W₂Nb₃C₅ in P6̄m2
functional: DFT (r2SCAN)
heat of formation: -0.24 eV per atom

Ru5Cu3 in Amm2
functional: DFT (PBEsol)
heat of formation: 0.29 eV per atom

K₂HSI in P2₁/m
functional: PET-MAD-S 1.6 (machine-learned potential)
heat of formation: -1.28 eV per atom

PtAg₅ in Cmmm
functional: hybrid DFT (HSE06)
heat of formation: -0.02 eV per atom

Al₂SeSH₂ in P1
functional: optB88-vdW
heat of formation: -0.67 eV per atom

HfSn₂C₃ in P3m1
functional: DFT (r2SCAN)
heat of formation: 0.32 eV per atom

V5Al in Cmmm
functional: rMS-RPBEl
heat of formation: -0.11 eV per atom

La₂Se₂HF in P6̄m2
functional: SevenNet-l3i5 (machine-learned potential)
heat of formation: -2.28 eV per atom

HfRh2Ni in P4/mmm
functional: DFT-LDA
heat of formation: -0.70 eV per atom

ZrTa3C4 in I4/mmm
functional: GAM
heat of formation: -0.10 eV per atom

TiFeIrZn in F4̄3m
functional: DFT (PBEsol)
heat of formation: -0.42 eV per atom

SrLaKSSe₂ in Cmcm
functional: PET-OMAD-S (machine-learned potential)
heat of formation: -1.61 eV per atom

RbNaHgF6 in P312
functional: DFT-LDA
remark: doubtful: a missing or small moment may come from starting with too little spin, or none
heat of formation: -1.99 eV per atom

NaLaTe₂ in R3̄m
functional: MS0
heat of formation: -1.51 eV per atom

Cd2HgZnSe4 in R3m
functional: PET-MAD-S 1.6 (machine-learned potential)
heat of formation: -0.64 eV per atom

Cu₆GaGe in P6̄m2
functional: SevenNet-0 (machine-learned potential)
heat of formation: -0.05 eV per atom

TaPt in Cmcm
functional: DFT (PBEsol)
heat of formation: -0.57 eV per atom

Cs3La3TeS5 in Cm
functional: r²SCAN+D3(BJ)-ATM
remark: doubtful: it includes the strain energy of another functional's geometry
heat of formation: -2.14 eV per atom

Sc₂ZrTiCu₈ in I4/mmm
functional: hybrid DFT (HSE06)
heat of formation: -0.20 eV per atom

Sc₂InYN₄ in R3̄m
functional: PET-OMat-S+D3(BJ) (machine-learned potential)
heat of formation: -1.48 eV per atom

Be2Si2Bi3Sb in C2
functional: PET-OMAD-S (machine-learned potential)
heat of formation: 0.27 eV per atom

ScCdPt₂In₂ in P4̄m2
functional: DFT (r2SCAN)
heat of formation: -0.71 eV per atom

Ti2Nb2Ru in R-3m
functional: DFT (r2SCAN)
heat of formation: -0.23 eV per atom

Ti₆Si₂P in P6̄2m
functional: DFT-LDA
remark: doubtful: it includes the strain energy of another functional's geometry
heat of formation: -0.92 eV per atom